Calculated properties

Compound; Method; Remark; Separation work [J/m²]
copper diselenide (010) (Pnnm)/samarium oxysulfide (01-11) (P-3m1); r2SCAN+rVV10; this method failed a lab check: work of separation; 0.46